Simulation summary

At the HLE17 level, the point defect Ag_{Cu}⁰ in rhombohedral Ag2CuAl2 (R3m, #160) (cell size N_atoms = 35) shows a density of states within about 0.4 eV of the Fermi level of 0.289 states/eV per atom.

At the r2SCAN level, the (100) surface of BaCaSb (P4/nmm) (12.3 Å film) shows a surface energy of 0.4 J/m2.